DFT results

r²SCAN+rVV10 predicts that monoclinic FrAuCl4 in C2/c has an Au–Cl nearest-neighbor distance of 2.29 angstrom and a Fr–Cl nearest-neighbor distance of 3.56 angstrom.
r²SCAN+rVV10 gives triclinic C12H12Cl2N2O3 in P-1 a cell volume per atom of 10.1 Å^3/atom.
r²SCAN gives orthorhombic Hf2TiNiCu2Al3 in Amm2 a ρλ along the worst axis of 52.5 ×10⁻¹⁶ Ω m².
r²SCAN gives ZrNiSb in F-43m an unscreened Drude plasma frequency ħω_p of 4.46 eV, a lowest plasmon energy of 16.72 eV, a solar absorptivity of the opaque material of 57 %, a T_lum (film thickness 10 nm) of 34 % and an average interband ε₂ between 800 and 2500 nm of 5.3.
r²SCAN+U gives triclinic NaPb2VF8 in P-1 a calculated direct gap Eg^dir of 1.97 eV and a calculated band gap in the presence of spin-orbit coupling of 1.91 eV.
r²SCAN+rVV10 predicts that triclinic C14H13Ag2NO5P2 in P-1 has a mean Bader charge on silver atoms of 0.70 e, a mean Bader charge on carbon atoms of -0.06 e, a mean Bader charge on phosphorus atoms of 3.65 e, a mean Bader charge on oxygen atoms of -1.52 e, a mean Bader charge on nitrogen atoms of -1.37 e and a mean Bader charge on hydrogen atoms of 0.08 e.
r²SCAN+rVV10 shifted to the HSE06 gap gives monoclinic RbCeCl5 in C2/c a 589 nm refractive index for polarization 12° off the c-axis of 1.81, a refractive index at 589 nm for light polarized along b of 1.98 and an index of refraction at 37° to the a-axis for a wavelength of 589 nm of 1.98.
r²SCAN predicts that GdHPo in P-6m2 has an electron effective mass in the ab plane of 3.5 m_0 and an effective electron mass in the c direction of 1.4 m_0.